Simulation summary

Sc2NiIr (P4/mmm) / r²SCAN / free-carrier plasma energy without interband screening: 5.60 eV / smallest principal Drude plasma energy ħω_p: 4.92 eV / lowest plasmon excitation energy: 13.31 eV / quasi-static Q_LSPR (−ε_1/ε_2) at 633 nm: 0.39 / solar-weighted absorptance of an optically thick sample: 42 % / light transmittance τ_v of a 10 nm layer: 47 %
tetragonal Ba4OF6 (P4_2/nmc, no. 137) / r2SCAN shifted to the HSE06 gap / direct absorption onset at α = 1 μm⁻¹: 5.23 eV / calculated E_onset − E_g: 0.20 eV / direct absorption onset at α = 10 μm⁻¹: 6.43 eV / α at 589 nm (direct transitions only): 0.00 per μm / η_max of an ideal 0.5 μm thick solar cell (direct transitions only): 0.0 %
tetragonal Y2VO4(PO4) (I-4m2, no. 119) / r²SCAN / electron DOS effective mass: 1.9 m₀ / N_c at room temperature: 6.8e+19 cm^-3 / energy separation to the next conduction band: 0.31 eV / m_h*: 5.0 m₀ / hole density-of-states effective mass: 5.7 m₀ / effective DOS N_v (T = 300 K): 3.4e+20 cm^-3
monoclinic Li2Pt(OH)6 (P2_1/c, no. 14) / HSE06 / calculated bandgap: 4.56 eV
tetragonal FeMoO4F (P4/nmm, no. 129) / r2SCAN+U / average Bader volume per Fe atom: 7.5 Å3 / average Bader volume per Mo atom: 10.7 Å3 / average Bader volume per O atom: 15.4 Å3 / average Bader volume per F atom: 15.2 Å3
monoclinic WCoB (P2_1/m, no. 11) / r²SCAN / free-carrier plasma energy without interband screening: 2.31 eV / smallest principal Drude plasma energy ħω_p: 1.66 eV / solar-weighted absorptance of an optically thick sample: 41 % / light transmittance τ_v of a 10 nm layer: 14 % / bandwidth of hyperbolic dispersion: 0.00 eV / avg. Im ε_inter for λ from 800 to 2500 nm: 40
C14H10F4I2N6 (P21/c) / r2SCAN+rVV10 / number of electrons in occupied 2p states per C atom: 2.5 / occupied C 2p band center relative to the valence band maximum: -5.74 eV / number of electrons in occupied 1s states per H atom: 0.6 / occupied H 1s band center relative to the valence band maximum: -6.78 eV / number of electrons in occupied 2p states per N atom: 3.8 / occupied N 2p band center relative to the valence band maximum: -4.71 eV
orthorhombic Nd2Cu2O5 (Pbam, no. 55) / r²SCAN / hole eff. mass (c direction): 0.92 m₀ / m_h* along a: 6.1 m₀ / b-axis hole mass m_h,b: 7.4 m₀
monoclinic P2Te3O11 (P2_1/c, no. 14) / r2SCAN shifted to the HSE06 gap / direct absorption onset at α = 1 μm⁻¹: 4.88 eV / calculated E_onset − E_g: 0.01 eV / direct absorption onset at α = 10 μm⁻¹: 5.22 eV / α at 589 nm (direct transitions only): 0.00 per μm / η_max of an ideal 0.5 μm thick solar cell (direct transitions only): 0.0 %
monoclinic BaVS3 (Cc, no. 9) / r2SCAN shifted to the HSE06 gap / RI (long-wavelength limit): 2.60 / ion-clamped dielectric constant: 6.78 / real refractive index (589 nm): 3.05 / long-wavelength birefringence: 0.258 / optical anisotropy Δn (589 nm): 0.450 / direct absorption onset at α = 1 μm⁻¹: 2.19 eV
monoclinic Sr4BiSe2I (P2/m, no. 10) / r2SCAN+rVV10 / electron effective mass: 0.36 m₀
CoGaCr2O6 (R3) / HSE06 / max. abs. magnetic moment per Cr atom (within atomic spheres): 2.48 μB